DFT results

When CB electrons in Mg3Ga2S6 [No. 146] is calculated with r2SCAN+SOC, the Seebeck coefficient (1e+18 cm⁻³ doping, 300 K) is -368 μV K⁻¹, the Seebeck coefficient (1e+19 cm⁻³ doping, 300 K) is -182 μV K⁻¹ and the Seebeck coefficient (1e+20 cm⁻³ doping, 300 K) is -55 μV K⁻¹.
We ran r2SCAN on FeSi-type RuGe (at T = 300 K) and found that its frequency ω at which the normalized cumulative κ_L reaches 50% is 72 cm^-1 and its frequency ω at which the normalized cumulative κ_L reaches 90% is 183 cm^-1.